Simulation summary

Crystal  Symmetry  Functional  Remark  Result  measured
C1 Hf2 N4  P3̄m1, #164  hybrid DFT (HSE06)  -  κL along a at 300 K (HSE06, BTE) 3.44 W/m·K; κph,b (300 K, HSE06 BTE) 3.44 W/m·K; c-axis lattice thermal conductivity at 300 K from the Boltzmann transport equation with HSE06 3.25 W/m·K; HSE06 BTE mean free path Λ50 at 50% thermal conductivity accumulation at 300 K 9.4 nm; isotropic average of κl at 300 K in the absence of isotopic disorder (HSE06 Boltzmann transport calculation) 3.38 W/m·K; relative contribution of four-phonon processes to the scattering of heat-carrying modes at 300 K, from the Boltzmann transport equation with HSE06 22.0 %  -
Cu2 Mg1 S2 Se2 Si1  C2, #5  hybrid DFT (HSE06)  -  κL along a at 300 K (HSE06, BTE) 4.23 W/m·K; κph,b (300 K, HSE06 BTE) 4.17 W/m·K; c-axis lattice thermal conductivity at 300 K from the Boltzmann transport equation with HSE06 4.39 W/m·K; HSE06 BTE mean free path Λ50 at 50% thermal conductivity accumulation at 300 K 124.5 nm; isotropic average of κl at 300 K in the absence of isotopic disorder (HSE06 Boltzmann transport calculation) 4.23 W/m·K; relative contribution of four-phonon processes to the scattering of heat-carrying modes at 300 K, from the Boltzmann transport equation with HSE06 13.0 %  -
Li2BaGeSe4  I-42m  hybrid DFT (HSE06)  -  κL along a at 300 K (HSE06, BTE) 2.19 W/m·K; κph,b (300 K, HSE06 BTE) 2.19 W/m·K; c-axis lattice thermal conductivity at 300 K from the Boltzmann transport equation with HSE06 1.83 W/m·K; HSE06 BTE mean free path Λ50 at 50% thermal conductivity accumulation at 300 K 16.4 nm; isotropic average of κl at 300 K in the absence of isotopic disorder (HSE06 Boltzmann transport calculation) 2.11 W/m·K; relative contribution of four-phonon processes to the scattering of heat-carrying modes at 300 K, from the Boltzmann transport equation with HSE06 7.6 %  -
O5 V1 Y2  C2/c, #15  hybrid DFT (HSE06)  without scattering by spins  κL along a at 300 K (HSE06, BTE) 2.97 W/m·K; κph,b (300 K, HSE06 BTE) 2.44 W/m·K; c-axis lattice thermal conductivity at 300 K from the Boltzmann transport equation with HSE06 2.67 W/m·K; isotropic average of κl at 300 K in the absence of isotopic disorder (HSE06 Boltzmann transport calculation) 2.72 W/m·K; highest principal lattice thermal conductivity at 300 K from the Peierls–Boltzmann equation with the HSE06 hybrid functional 3.05 W/m·K  -
MgZn3O4  Cm  hybrid DFT (HSE06)  -  κL along a at 300 K (HSE06, BTE) 30.70 W/m·K; κph,b (300 K, HSE06 BTE) 36.54 W/m·K; c-axis lattice thermal conductivity at 300 K from the Boltzmann transport equation with HSE06 30.70 W/m·K; HSE06 BTE mean free path Λ50 at 50% thermal conductivity accumulation at 300 K 159.1 nm; isotropic average of κl at 300 K in the absence of isotopic disorder (HSE06 Boltzmann transport calculation) 35.06 W/m·K; relative contribution of four-phonon processes to the scattering of heat-carrying modes at 300 K, from the Boltzmann transport equation with HSE06 7.0 %  -
Mg6 S5 Te1  C2/m, #12  hybrid DFT (HSE06)  -  κL along a at 300 K (HSE06, BTE) 2.17 W/m·K; κph,b (300 K, HSE06 BTE) 1.71 W/m·K; c-axis lattice thermal conductivity at 300 K from the Boltzmann transport equation with HSE06 2.24 W/m·K; HSE06 BTE mean free path Λ50 at 50% thermal conductivity accumulation at 300 K 19.4 nm; isotropic average of κl at 300 K in the absence of isotopic disorder (HSE06 Boltzmann transport calculation) 2.05 W/m·K; relative contribution of four-phonon processes to the scattering of heat-carrying modes at 300 K, from the Boltzmann transport equation with HSE06 12.4 %  -
O6 Sc1 Sr2 Ta1  P2₁/c, #14  hybrid DFT (HSE06)  -  κL along a at 300 K (HSE06, BTE) 3.33 W/m·K; κph,b (300 K, HSE06 BTE) 3.60 W/m·K; c-axis lattice thermal conductivity at 300 K from the Boltzmann transport equation with HSE06 3.41 W/m·K; HSE06 BTE mean free path Λ50 at 50% thermal conductivity accumulation at 300 K 20.9 nm; isotropic average of κl at 300 K in the absence of isotopic disorder (HSE06 Boltzmann transport calculation) 3.47 W/m·K; relative contribution of four-phonon processes to the scattering of heat-carrying modes at 300 K, from the Boltzmann transport equation with HSE06 11.0 %  -
O6 Sn2 Ti1  P4₂/mnm, #136  hybrid DFT (HSE06)  -  κL along a at 300 K (HSE06, BTE) 17.16 W/m·K; κph,b (300 K, HSE06 BTE) 17.16 W/m·K; c-axis lattice thermal conductivity at 300 K from the Boltzmann transport equation with HSE06 20.95 W/m·K; HSE06 BTE mean free path Λ50 at 50% thermal conductivity accumulation at 300 K 60.1 nm; isotropic average of κl at 300 K in the absence of isotopic disorder (HSE06 Boltzmann transport calculation) 18.87 W/m·K; relative contribution of four-phonon processes to the scattering of heat-carrying modes at 300 K, from the Boltzmann transport equation with HSE06 4.0 %  -
BaZnOS (barium zinc oxysulfide)  Cmcm, #63  hybrid DFT (HSE06)  -  κL along a at 300 K (HSE06, BTE) 2.34 W/m·K; κph,b (300 K, HSE06 BTE) 1.81 W/m·K; c-axis lattice thermal conductivity at 300 K from the Boltzmann transport equation with HSE06 3.15 W/m·K; HSE06 BTE mean free path Λ50 at 50% thermal conductivity accumulation at 300 K 14.2 nm; isotropic average of κl at 300 K in the absence of isotopic disorder (HSE06 Boltzmann transport calculation) 2.44 W/m·K; relative contribution of four-phonon processes to the scattering of heat-carrying modes at 300 K, from the Boltzmann transport equation with HSE06 14.9 %  -
Cs2 Hg1 Se2  I4/mmm, #139  hybrid DFT (HSE06)  -  κL along a at 300 K (HSE06, BTE) 0.67 W/m·K; κph,b (300 K, HSE06 BTE) 0.67 W/m·K; c-axis lattice thermal conductivity at 300 K from the Boltzmann transport equation with HSE06 0.61 W/m·K; HSE06 BTE mean free path Λ50 at 50% thermal conductivity accumulation at 300 K 11.0 nm; isotropic average of κl at 300 K in the absence of isotopic disorder (HSE06 Boltzmann transport calculation) 0.65 W/m·K; relative contribution of four-phonon processes to the scattering of heat-carrying modes at 300 K, from the Boltzmann transport equation with HSE06 25.5 %  -
beta-MoSi2  P6222  hybrid DFT (HSE06)  -  κL along a at 300 K (HSE06, BTE) 16.30 W/m·K; κph,b (300 K, HSE06 BTE) 16.30 W/m·K; c-axis lattice thermal conductivity at 300 K from the Boltzmann transport equation with HSE06 25.43 W/m·K; HSE06 BTE mean free path Λ50 at 50% thermal conductivity accumulation at 300 K 51.5 nm; isotropic average of κl at 300 K in the absence of isotopic disorder (HSE06 Boltzmann transport calculation) 21.17 W/m·K; relative contribution of four-phonon processes to the scattering of heat-carrying modes at 300 K, from the Boltzmann transport equation with HSE06 2.5 %  MoSi2 (I4/mmm): thermal conductivity = 63 W/(m K) (293 K, heating-element material)
Ba1 O4 Sm2  Pnma, #62  hybrid DFT (HSE06)  -  κL along a at 300 K (HSE06, BTE) 2.57 W/m·K; κph,b (300 K, HSE06 BTE) 5.75 W/m·K; c-axis lattice thermal conductivity at 300 K from the Boltzmann transport equation with HSE06 2.28 W/m·K; HSE06 BTE mean free path Λ50 at 50% thermal conductivity accumulation at 300 K 20.7 nm; isotropic average of κl at 300 K in the absence of isotopic disorder (HSE06 Boltzmann transport calculation) 3.56 W/m·K; relative contribution of four-phonon processes to the scattering of heat-carrying modes at 300 K, from the Boltzmann transport equation with HSE06 9.0 %  -